Task: estimate the DFT-r2SCAN result for AsB (space group F-43m, No. 216) ([110] tensile deformation with full transverse and shear relaxation).
Answer: initial modulus of elasticity 318 GPa

Q: What does DFT-r2SCAN give for Al (space group Fm-3m, No. 225) ([111] tensile deformation with full transverse and shear relaxation)?
A: The initial modulus of elasticity is 124 GPa.